Computed values

| Compound | Symmetry | Case | Functional | Remark | Largest spin moment on one atom [μB] | experiment |
|---|---|---|---|---|---|---|
| FeSbO4 | I41md | -2.4% biaxial strain in the (001) plane | r2SCAN+rVV10 | doubtful: the result may have an error that comes from the set-up or the analysis | 3.976 | - |
| TiVMn₂S₈ | P1 | - | HSE06 hybrid DFT | - | 3.435 | - |
| CrPt2In | P4/mmm | +2.4% biaxial strain in the (001) plane | MN15-L | - | 4.027 | - |
| Rb₂FeF₅ | P4/mmm | uniaxial [001] strain of +3% | DFT (PBEsol) | doubtful: the result may have an error that comes from the set-up or the analysis | 3.819 | unstrained Rb2FeF5 (Pnma): ordered moment = 3.4 μB (for Fe, extrapolated to low temperature, non-collinear, neutron diffraction) |